Calculations on Cu₂TiP (space group No. 141) with DFT-r2SCAN yield a plasma energy of 3.1 eV, a root mean square Fermi speed of 0.30 ×10⁶ m/s, a coupling weighted logarithmic mean phonon energy of 20 meV, a coupling weighted root mean square phonon energy of 26 meV, a lambda times mean square phonon energy of 310 meV² and a phonon energy below which half of lambda lies of 22 meV.